| compound | case | method | remark | oxygen-17 quadrupolar coupling C_Q [MHz] |
|---|---|---|---|---|
| underdense amorphous InGaZnO4 of density 4.75 g/cm³ | O atom (bonded to 2 In and 1 Ga; 3.81 Å from the defect) at interstitial H (charge -1; as H on metal; nearest metals In at 1.7 Å, Ga at 2.8 Å, Ga at 3.5 Å and Zn at 3.7 Å) | LAK on r2SCAN geometries | such values missed their lab check; a learned potential made the glass; usually not the lowest form at this charge | 5.51 |